According to PBE0@PBE, RbAgO (I4/mmm, tetragonal) (ε_biax = -0.5% in the (100) plane) has a calculated band gap of 3.71 eV.